PBEsol predicts that Li2SnGeS4 (space group Cm, No. 8) has a heat of formation of -0.80 eV atom⁻¹.
AM05 gives Mo3Pt5 (space group Pmm2, No. 25) (remark: doubtful: it includes the strain energy of another functional's geometry) a heat of formation of -0.24 eV atom⁻¹.
r2SCAN predicts that Na2YAsO4 (space group P2/m, No. 10) has a heat of formation of -2.15 eV atom⁻¹.
PET-OMat-S (machine-learned potential) gives FeCu2Ga (space group P4/mmm, No. 123) a heat of formation of -0.03 eV atom⁻¹.
PBEsol predicts that Pb2GeF8 (space group C2/m, No. 12) has a heat of formation of -2.42 eV atom⁻¹.
PBEsol+D3 gives InSeBr (space group P63mc, No. 186) a heat of formation of -0.87 eV atom⁻¹.
PBEsol predicts that Sr4GeTeSe4 (space group I4/m, No. 87) has a heat of formation of -1.59 eV atom⁻¹.
r2SCAN predicts that WO3 (space group P6/mmm) has a heat of formation of -1.94 eV atom⁻¹. Measurements on WO3 (P21/c) find a formation enthalpy of -201.45 kcal/mol, or -2.1839 eV/atom (298 K, yellow form).
RPA@r2SCAN predicts that B8 BeTe has a heat of formation of 0.01 eV atom⁻¹.
HSE06 predicts that Sr2RhZnN (space group P4/mmm, No. 123) (remark: doubtful: it includes the strain energy of another functional's geometry) has a heat of formation of -0.43 eV atom⁻¹.
BLYP predicts that Ta4N3 (space group I4/mmm) (remark: doubtful: it includes the strain energy of another functional's geometry) has a heat of formation of -1.03 eV atom⁻¹.
PBEsol predicts that AuTl (space group Pnma, No. 62) has a heat of formation of 0.00 eV atom⁻¹.
PET-OMAD-S (machine-learned potential) predicts that Ag2ZnAsSeS3 (space group Cm, No. 8) (Cm-ordered, unlike-pair fraction 50%) has a heat of formation of -0.19 eV atom⁻¹.
HSE06 predicts that Zr5Ni2Au (space group P-4m2, No. 115) (remark: doubtful: it includes the strain energy of another functional's geometry) has a heat of formation of -0.14 eV atom⁻¹.
LDA predicts that ZrP12 (space group Fm-3m, No. 225) has a heat of formation of 0.67 eV atom⁻¹.
vdW-DF-cx gives PbHg3TeSe3 (space group Cm, No. 8) (remark: doubtful: it includes the strain energy of another functional's geometry) a heat of formation of -0.25 eV atom⁻¹.